Computed values

When FeB-type HfSi (+2% uniaxial strain along [100], other dimensions held) is calculated with LAK, the near-Fermi-level density of states (DOS, window half-width ≈ 0.2 eV) is 0.204 states/eV per atom.